We ran RPBE//r2SCAN+rVV10 on the etch step (*Ge)3GeI + I2(g) → (*Ge)2GeI2 + *GeI (I2 breaking the Ge-Ge back bond) on Ge(111), with one H on each top Ge atom (1.25 nm² cell) (remark: r2SCAN+rVV10 missed its lab check on barriers; a lower path may exist; other bonds change too) and found that its E(TS) − E(adsorbed state) is 2.23 eV, its ΔETS (relative to the separated reactants) is 2.27 eV and its overall activation barrier (maximum energy increase from any state to a subsequent one) is 2.27 eV.